DFT results

compound	symmetry	case	theory	remark	result
polar orthorhombic (Pca21) ZrO2 with uncompensated vacancies on 3.12% of the O sites	-	(001) film at 0% biaxial strain, Zr32O62 cell, lowest unconstrained path found for polarization reversal in 32 formula units	r²SCAN	not checked against measurements; a path that begins at a vacancy wasn't tried	ferroelectric switching barrier 36.7 meV per formula unit
bare AlN(10-10)	-	F atom (in F4Mo; bonded to Mo) of reacted MoF6 (split into F4Mo (on Al and N) and 2 × F (on Al)), coverage 1.08 per nm²	r²SCAN on r²SCAN+rVV10 geometries	other products may be lower; less sure, as electrons probably drifted into a level that the hole pulls down	net Bader charge of the core-ionized fluorine atom, core-hole charge included 0.07 e; screening electrons gained by the adsorbate with the core hole (Bader count, which overstates charge transfer) 0.63
β-Si3N4(0001) (NH2: 6.0/nm², NH: 6.0/nm²)	-	reaction N-SiH2(NHtBu)* + N → N-SiH(NHtBu)* + NH (hydrogen abstraction by a radical; following N-H* + SiH2(NHtBu)2 → N-SiH2(NHtBu)* + tBuNH2; the grafted Si is bonded to one NH of the surface), lateral cell size 1.50 nm²	r²SCAN+rVV10	no other adsorption site was searched	zero-point energy correction to the adsorption energy before reaction 0.01 eV
alpha-Al2O3	R-3c	Si on Al's site next to Zr on Al's site, charge -1, spin 1/2, about C1 symmetry, nucleus: Si with 3 O at 1.74 to 1.76 Å, part of the defect, 2.5 Å from the atom with the most spin	PBEsol on HSE06 geometries	this charge is never the stable one; the isotropic part lacks core polarization	²⁹Si isotropic hyperfine coupling constant 68.2 MHz; axial component b of the ²⁹Si hyperfine tensor (A∥ = a + 2b) -1.60 MHz
α-cristobalite SiO2(101), Si–H coverage 4.9 nm⁻²	-	one impact of a neutral 25 eV Ar atom, impinging along the normal, aimed 0.1 Å from the highest Si, with the line 0.68 Å from an H atom 1.3 Å over the top and 0.10 Å from an Si atom in the top level, surface at 0 K	r²SCAN molecular dynamics	one trajectory, not a mean	maximum depth d_max of Ar below the topmost host atom (negative above it) -1.01 angstrom; closest-approach distance r_min of the projectile to any hydrogen atom 1.78 angstrom; closest-approach distance r_min of the projectile to any oxygen atom 1.92 angstrom; closest-approach distance r_min of the projectile to any silicon atom 1.56 angstrom
wurtzite ZnO	-	Os replacing Zn, charge +1, spin 3/2, about Cs symmetry, nucleus: Zn with 4 O at 1.95 Å, 3.47 Å from the atom with the most spin, mean of 2 alike	r²SCAN on HSE06 geometries	the ground state is unsure	⁶⁷Zn quadrupolar coupling constant C_Q 10.5 MHz; N↑ − N↓ in the atom's Voronoi cell 0.016 electrons
Ge atom dissolved interstitially in amorphous Ta2O5	-	defect charge +4, ensemble average over cells	r²SCAN	a learned potential made the glass	Bader charge on the germanium (Ge) atom before migration 2.53 e; M_tot at the migration IS 0.0 μ_B; nearest-neighbor distance of Ge in the initial state of migration 1.76 angstrom; deformation energy of the glass, initial site of the hop 8.40 eV
reaction Rh(MeCp)(chd)* + H* → Rh(chd)* + MeCpH* on Rh(111) precovered with 10.2 H per nm²	-	1.57 nm² cell, MeCpH: 1-methylcyclopentadiene, chd: 1,3-cyclohexadiene	RPBE//rev-vdW-DF2	the path may rise further; the barrier may be too low, as DFT didn't follow the whole path; only an estimate, as no saddle converged	reaction barrier referenced to the separately adsorbed reactants 0.66 eV